Computed values

| Compound | Space group | Case | expt. | Method | Remark | Result |
|---|---|---|---|---|---|---|
| GeSi2 | P3m1 | neutral Si vacancy (site 5 of 8), 48-atom cell, Ge-rich | - | DFT-LDA | - | ΔE_f 2.97 eV |
| NiAuSn8 | C222 | - | - | DFT (PBEsol) | doubtful: it includes the strain energy of another functional's geometry | E_f -0.09 eV atom⁻¹ |
| Sc₂AlGaO₆ | #146 | - | - | SevenNet-0 (machine-learned potential) | - | isotropic shear modulus μ (Hill approximation) 79.75 GPa; E_VRH 208.1 GPa; c11 321.4 GPa; c12 156.7 GPa; c13 106.7 GPa; c33 246.2 GPa |
| WPI | #186 | nanosheet, 1 ML | - | r2SCAN+rVV10 | - | cleavage energy E_cl 0.97 J m⁻² |
| WMoSe₄ | #12 | nanosheet, 2-layer | - | HSE06 hybrid DFT | - | electron affinity χ 3.72 eV |
| berndtite (SnS₂) | #164 | nanosheet, 1 ML | - | DFT-LDA | doubtful: it includes the strain energy of another functional's geometry | E_f -0.48 eV atom⁻¹ |
| VCrP₂Se₈ | #5 | nanosheet, 1 ML | - | rVV10 | - | total magnetic moment per atom 0.40 Bohr magnetons per atom |
| SrCd₂P₂ | #164 | - | - | SevenNet-l3i5+D3(BJ) (machine-learned potential) | - | volume per atom 23.3 Å3/atom |
| β-RuP₄ | #2 | (001) surface, 11.6 Å thick | - | DFT (PBEsol) | - | IP 5.00 eV |
| Al₂O₃ | - | (0001) surface slab, around 11 Å in thickness | - | HSE06@PBE | - | IP 7.94 eV |
| La₂PtAu | #38 | Sr_{La} center (next to 3 Au and 4 Pt), 25% Sr doping | - | DFT (PBE) | - | electronic DOS in a window of about ±0.4 eV centered on the Fermi energy 0.729 states/eV per atom |
| CuZnO₂ | #156 | (112̄0) surface, 8.0 Å thick | - | PBE+U | - | electronic DOS in a window of about ±0.2 eV centered on the Fermi energy 0.586 states/eV per atom |
| GeSiO₄ | #4 | V_{O}⁰ center (site 1 of 4), 24-atom cell, chemical potentials of the pure elements | - | DFT (PBEsol) | - | ΔE_f 3.14 eV |
| Sn₃Se₂Te | #71 | (100) surface, 4.4 Å thick | - | DFT-LDA | - | electron affinity χ 3.99 eV |
| NbS₂ | #166 | nanosheet, 2-layer | - | DFT-LDA | - | workfunction 5.58 eV |
| Ti4NbN5 | C2/m | S substituting for N (next to 2 Nb and 4 Ti), 1 in 15 | - | SevenNet-l3i5 (machine-learned potential) | - | energy of substitution 1.82 eV |
| ScAl₅N₆ | #146 | V_{N}⁰ center (site 2 of 4), 24-atom simulation cell | - | r2SCAN meta-GGA | - | theoretical maximum bandgap in the neighbourhood of the Fermi energy 1.350 eV; theoretical E_LUMO − E_HOMO 0.398 eV |
| Sn2GeSiO8 | C2 | - | - | DFT (PBEsol) | - | lattice parameter a 7.041 Å; unit-cell edge length b 7.027 Å; c-axis lattice parameter 7.669 Å |
| InGaS₃ | #161 | - | - | DFT (PBEsol) | - | volume per atom 19.9 Å3/atom |
| In₂Sb₂S₃Te₃ | #8 | nanosheet, 2-layer | - | PBE+D3(BJ) | doubtful | electron affinity χ 4.90 eV |
| CoFe | R-3m | (11-20) surface, 5.0 Å film | - | DFT (PBE) | - | total magnetic moment per atom 2.23 Bohr magnetons per atom |
| CsCl-type NiAl | - | (110) surface, 12.3 Å thick | - | PW91 | - | electronic DOS in a window of about ±0.2 eV centered on the Fermi energy 0.489 states/eV per atom |
| Si | - | - | shear modulus = 66.7 GPa (298 K, Voigt-Reuss-Hill average), Young's modulus = 163 GPa, C11 = 167.4 GPa (single crystal, 298 K), C12 = 63.94 GPa (300 K), C44 = 79.62 GPa (cubic, single crystal, 298 K), Poisson's ratio = 0.22 (polycrystal, polysilicon) | DFT-LDA | - | isotropic shear modulus μ (Hill approximation) 65.77 GPa; E_VRH 160.9 GPa; c11 163.9 GPa; c12 63.17 GPa; c44 78.66 GPa; Hill-averaged Poisson ratio 0.223 |
| Ag₄WO₄ | #139 | (001) surface, 9.7 Å thick | - | revTPSS | - | electron affinity χ 3.73 eV |
| epsilon-Ti₂N | #136 | V_{N}⁰ center, Ti-rich limit, 24-atom supercell | - | SevenNet-0 (machine-learned potential) | - | ΔE_f 0.40 eV |
| Mn₃Ir | #194 | (0001) surface, 4.0 Å thick | - | r2SCAN meta-GGA | doubtful | electronic DOS in a window of about ±0.2 eV centered on the Fermi energy 1.110 states/eV per atom |
| MgCdO₂ | #123 | - | - | PET-OMat-S (machine-learned potential) | - | volume per atom 12.0 Å3/atom |
| In₄Al₄As₇Sb | #6 | S_{As} center (site 6 of 7), on 1 of 14 sublattice sites | - | DFT-LDA | doubtful: it includes the strain energy of another functional's geometry | energy of substitution -0.27 eV |
| CoNi | #187 | (112̄0) surface, 4.9 Å thick | - | r2SCAN meta-GGA | - | workfunction 4.43 eV |
| Li₃AgCl₄ | #221 | - | - | DFT (PBEsol) | - | maximum zone-centre phonon frequency ω_max of the modelled cell 232.1 cm^-1; excess enthalpy over a mechanical mixture of Fm3̄m LiCl and Fm3̄m AgCl 27.05 meV atom⁻¹ |
| NaAu₂CdGe₂ | #44 | (100) surface, 6.4 Å thick | - | DFT (PBEsol) | - | workfunction 4.01 eV |
| InTe | - | Cd_{In} center in a sheet, on 1 of 18 sublattice sites | - | HSEsol | doubtful | total spin moment m_s of the cell 1 μB |